Calculated properties

- SiHN(C(CH3)(NCH3))(CH3) adsorbed on Sc/Si-terminated ScSi(010) (axes c < a < b): rev-vdW-DF2 (remark: the program warned about an electronic state) minimum bond length from adsorbed-species nitrogen to surface scandium 2.26 Å, shortest adsorbate-surface Si-Si bond length 2.34 Å, minimum bond length from adsorbed-species silicon to surface scandium 2.82 Å, minimum bond length from adsorbed-species hydrogen to surface scandium 2.05 Å, longest C-N bond length in the adsorbate 1.48 Å, C-C bond length of the adsorbed species 1.50 Å